Task: estimate the rev-vdW-DF2 with HSE06 band edges result for O on Sb's site in GaAlSb2 (P-4m2) (an ordered alloy, with the pure elements as reservoirs) (remark: not checked against measurements).
Answer: defect formation energy E^f for a mid-gap Fermi level -2.30 eV and stable charge state q at midgap EF -1 e

Task: estimate the rev-vdW-DF2 with HSE06 band edges result for S_Se in rock-salt PbSe (Fm-3m) (μi = μi(pure element) for every species) (remark: not checked against measurements).
Answer: defect formation energy E^f for a mid-gap Fermi level -0.01 eV and stable charge state q at midgap EF 0.00 e